We ran HSE06 on intermetallic AgAu₄Bi [F4̄3m] and found that its theoretical VBM–CBM gap is 0.00 eV. When marcasite-type OsP₂ is calculated with r2SCAN, the G is 172 GPa, the tensile modulus is 410 GPa, the Poisson's ratio σ is 0.19, the theoretical density is 9.44 g/cm^3, the B is 219 GPa and the elastic anisotropy index Aᵁ is 0.44. As measured, it has a density of 9.541 g/cm³ (x-ray). When La2CuSnO6 [P21/m] is calculated with r2SCAN+U, the electron occupation of the 5d subshell per lanthanum atom is 1.1, the normalized first moment of the occupied La 5d projected density of states about the VBM is -2.79 eV, the electron occupation of the 4f subshell per lanthanum atom is 0.2, the normalized first moment of the occupied La 4f projected density of states about the VBM is -1.90 eV, the electron occupation of the 3d subshell per copper atom is 9.2 and the normalized first moment of the occupied Cu 3d projected density of states about the VBM is -3.29 eV. We ran r2SCAN+U+rVV10 shifted to the HSE06 gap on potassium lithium chromium chloride (K₂LiCrCl₆) [P3̄m1] and found that its static refractive index n(0) is 1.75, its electronic dielectric constant is 3.06, its optical constant n at 589 nm is 1.79, its zero-frequency electronic birefringence Δn(0) is 0.005, its birefringence value (Δn) at λ = 589 nm is 0.005 and its Abbe number (ν_d) is 29.